DFT results

With PET-OMat-S (machine-learned potential), we obtain for orthorhombic Ge1 Pd1 Ru3 Si2 Zr2 (space group #38) a ΔE_f of -0.69 eV per atom.
With r2SCAN+rVV10, we obtain for tetragonal Br1 Ni1 O3 Sr2 (space group #129) a ΔE_f of -2.34 eV per atom.
Calculations on Sn4Se3Te (space group Cmmm) (+1.2% biaxial strain in the (010) plane) with DFT (r2SCAN) yield a cell volume per atom of 29.1 A^3/atom.
With r2SCAN+D3(BJ), we obtain for monoclinic Al1 P1 Se1 (space group #11) a mean distance between the phosphorus site and the 3 closest atoms of 2.325 Å.
Calculations on tetragonal Ir1 Pd1 (space group #141) with HISS yield a lowest optical phonon frequency at Γ (imaginary shown as negative) of 139.2 cm^-1.
Calculations on orthorhombic Cs1 O2 Rb1 (space group #20) (C2 order with 75% unlike pairs) with SevenNet-l3i5 (machine-learned potential) yield a cell volume per atom of 24.9 A^3/atom.
With DFT (r2SCAN), we obtain for cubic C1 Ga2 Mn6 (space group #225) a magnetic moment per atom of 1.84 μB per atom.
Calculations on tetragonal Bi1 In1 (space group #129) (+3% biaxial strain in the (100) plane) with DFT (PBEsol) yield a lattice constant c of 5.057 Å, a mass per unit volume of 8.928 g/cm³, a mean nearest-neighbour distance of 3.106 Å, a minimum first-shell coordination distance d_min of In of 3.106 Å, a longest In–neighbour distance in the first coordination sphere of 4.055 Å and a strain along the (100) plane normal of -3.090 %. In the lab, unstrained Bi1 In1 (P4/nmm) shows a = 5.015, c = 4.78 Å.
With r2SCAN+SOC, we obtain for SnTe2 (space group Pa-3) (remark: doubtful) a density of states within about 0.4 eV of the Fermi energy of 0.478 states/eV per atom.
With DFT (PBEsol), we obtain for orthorhombic Al1 Ba2 Pd2 (space group #43) (on the lattice of Sr2Pd2Al) a density of states within about 0.2 eV of the Fermi energy of 0.673 states/eV per atom.
Calculations on monoclinic Bi2 O7 Si2 (space group #12) with DFT (PBEsol) (remark: without LO-TO splitting) yield a highest optical phonon frequency at Γ of 1040 cm^-1.
With DFT (r2SCAN), we obtain for tetragonal Pb5 S2 Se1 Te2 (space group #107) (+3% biaxial strain in the (110) plane) a strain energy of 14.21 meV atom⁻¹ and an average in-plane stress (tensile positive) of 2.251 GPa.
Calculations on Mn6NiBi2 (space group P-62m) with r2SCAN+rVV10 (remark: doubtful) yield a spin polarization near the Fermi level of 22.83 %.
Calculations on tetragonal Co1 Ni3 V2 (space group #123) with DFT (r2SCAN) yield a bulk modulus B_0 of 207 GPa.
Calculations on tetragonal Al2 Au1 Li1 Se4 (space group #121) with HSE03 yield a cell volume per atom of 23.5 A^3/atom.
With hybrid DFT (HSE06), we obtain for CSi5 (space group C222) a computed band gap of 0.43 eV.
With DFT (r2SCAN), we obtain for trigonal C4 Hf1 Si1 Zr2 (space group #156) (remark: doubtful) a hole effective mass m_h* harmonically averaged over directions of 1.167 m_0.
With DFT (r2SCAN), we obtain for tetragonal Cu2 Ir3 Pd1 (space group #99) a density of states within about 0.2 eV of the Fermi energy of 1.010 states/eV per atom.
Calculations on tetragonal Al2 Ca1 Ge1 Pd1 (space group #107) with optB86b-vdW (remark: doubtful: it includes the strain energy of another functional's geometry) yield a ΔE_f of -0.72 eV per atom.
With DFT (PBEsol), we obtain for CsHgNO3Cl2 (space group P63/mmc) a ΔE_f of -0.95 eV per atom.
With PET-OMat-S (machine-learned potential), we obtain for tetragonal Bi1 Cs1 Na2 Se4 (space group #121) a lowest optical phonon frequency at Γ (imaginary shown as negative) of 35.14 cm^-1.
With PET-OMat-S (machine-learned potential), we obtain for rhombohedral F3 H6 Ni1 O3 (space group #160) a modulus of rigidity (Hill average) of 9.71 GPa, an E_Hill of 26.84 GPa, a single-crystal elastic constant C11 of 93.24 GPa, a single-crystal elastic constant C12 of 52.82 GPa, a single-crystal elastic constant C13 of 18.90 GPa and a single-crystal elastic constant C33 of 35.36 GPa.
With DFT (LDA), we obtain for hexagonal Ag3 Bi1 Ca3 P2 (space group #174) a lowest optical phonon frequency at Γ (imaginary shown as negative) of 64.97 cm^-1.
With DFT (PBEsol), we obtain for rhombohedral Co3 Mo1 Si4 (space group #146) (-1.5% biaxial strain in the (10-10) plane) a density of states within about 0.2 eV of the Fermi energy of 0.748 states/eV per atom, a strain energy of 6.616 meV atom⁻¹ and an average in-plane stress (tensile positive) of -6.022 GPa.